- H at the Σ7 (321)[-111] symmetric tilt grain boundary in bcc Mo, one solute atom per 0.93 nm²: r2SCAN (remark: this method missed its lab check) solute binding energy at the most stable site relative to an interstitial site in bulk Mo, negative if bound -0.81 eV